Q: What does r²SCAN give for Ni2AuIn (Pm-3m)?
A: The average volume per atom is 14 Å³ per atom.